Simulation summary

formula & case & functional & remark & result \\
\hline
(2×2)-O_hcp/Ru(0001) at θ_O = 0.25 & Br atom (bonded to Ti, and to Ru of the surface) of intact adsorbed TiBr4, 0.99 nm⁻² coverage & RPBE ΔSCF on r²SCAN+rVV10 geometries & not checked against measurements; partly dissociated, with a bond stretched by over 18%; at best metastable, as a reacted form is lower; a bond of the surface opens & ΔBE(Br 3d5/2) vs. Br bonded to Ti in TiBr$_{4}$(g) (adsorbate-free surface work function Φ added) -2.13 eV \\
hydroxylated monoclinic ZrO2(-111), with 4.5 bridging OH per nm² & Br atom (in Br3Zr; bonded to Zr) of the adsorbed product of the step O-H* + ZrBr4 → O-ZrBr3* + HBr, coverage 0.75 per nm² & HSE06 ΔSCF on r²SCAN+rVV10 geometries & not checked against measurements; the product may have lower forms & chemical shift ΔE$_{b}$ of the bromine 3d5/2 binding energy relative to bromine bonded to zirconium in ZrBr$_{4}$ vapour -2.69 eV \\
bare zinc-blende ZnS(110) & Br atom (bonded to Zn of the surface; accepting an H bond from S) of reacted HBr (split into Br (on Zn) and H (on S)), 0.82 nm⁻² coverage & r²SCAN ΔSCF on r²SCAN+rVV10 geometries & not checked against measurements; other products may be lower & chemical shift ΔE$_{b}$ of the bromine 3d5/2 binding energy relative to bromine bonded to hydrogen in HBr vapour -3.73 eV; Br 3d5/2 CLS in the initial-state approximation, relative to Br bonded to H in isolated HBr molecules -1.06 eV; final-state contribution to the Br 3d5/2 core-level shift relative to Br bonded to H in gas-phase HBr -2.67 eV \\
Ir(111), with a quarter layer of O in fcc hollows (2×2) & Br atom (bonded to Si, and to Ir of the surface; one of 3 alike) of intact adsorbed SiBr4, coverage 0.98 per nm² & r²SCAN ΔSCF on r²SCAN+rVV10 geometries & not checked against measurements; at best metastable, as a reacted form is lower & ΔBE(Br 3d5/2) vs. Br bonded to Si in SiBr$_{4}$(g) (adsorbate-free surface work function Φ added) -2.21 eV; Br 3d5/2 BE shift, initial-state part (adsorbate-free surface WF added, reference: Br bonded to Si in gas-phase SiBr$_{4}$) 0.61 eV; electronic relaxation part of the work-function-corrected bromine 3d5/2 XPS shift vs. Br attached to Si in SiBr$_{4}$ vapour (Φ of the adsorbate-free surface added) -2.82 eV \\
gaseous tin tetrabromide (SnBr4) & Br atom (bonded to Sn; one of 4 alike), free molecule & all-electron r²SCAN ΔSCF on r²SCAN+rVV10 geometries & - & chemical shift ΔE$_{b}$ of the bromine 3d5/2 binding energy relative to bromine bonded to hydrogen in HBr vapour -1.06 eV \\
hydroxylated anatase TiO$_{2}$(001) slab with 4.7 terminally bound OH per nm² of surface & Br atom (bonded to Hf, and to Ti of the surface; one of 4 alike) of intact adsorbed HfBr4, 0.78 nm⁻² coverage & HSE06 ΔSCF on r²SCAN+rVV10 geometries & not checked against measurements; the real surface's full reconstruction is left out & chemical shift ΔE$_{b}$ of the bromine 3d5/2 binding energy relative to bromine bonded to hafnium in HfBr$_{4}$ vapour -1.99 eV \\
bare NiSi(010), in the setting Pnma, whose b is the shortest axis & Br atom (in Br3Ti; bonded to Ti, and to Si of the surface) of reacted TiBr4 (split into Br3Ti (on Ni and Si) and Br (on Si)), coverage 0.89 per nm² & r²SCAN ΔSCF on r²SCAN+rVV10 geometries & not checked against measurements; the thin slab distorts; the surface is metastable, as it has a lower form; other products may be lower & ΔBE(Br 3d5/2) vs. Br bonded to Ti in TiBr$_{4}$(g) (adsorbate-free surface work function Φ added) -2.14 eV; Br 3d5/2 BE shift, initial-state part (adsorbate-free surface WF added, reference: Br bonded to Ti in gas-phase TiBr$_{4}$) 0.08 eV; electronic relaxation part of the work-function-corrected bromine 3d5/2 XPS shift vs. Br attached to Ti in TiBr$_{4}$ vapour (Φ of the adsorbate-free surface added) -2.22 eV \\
clean TiN(100) surface & Br atom (bonded to Ti of the surface) of reacted SiBr4 (split into Br3Si (on Ti) and Br (on Ti)), 0.86 nm⁻² coverage & PBEsol ΔSCF on r²SCAN+rVV10 geometries & not checked against measurements; other products may be lower & ΔBE(Br 3d5/2) vs. Br bonded to Si in SiBr$_{4}$(g) (adsorbate-free surface work function Φ added) -5.31 eV \\